DFT results

## reaction Rh(C2H4)2(Cp)* → Rh(C2H4)(Cp)* + C2H4* on Rh(111) precovered with 1.9 (Cp) per nm², surface cell area 1.57 nm²
optB88-vdW//rev-vdW-DF2 results
remark: the same calculation in rev-vdW-DF2 missed its lab check on clean surfaces' barriers; any barrier to entering the layer is left out; only an estimate, as no saddle converged
energy of the activated complex relative to the reactant in the gas phase: -0.04 eV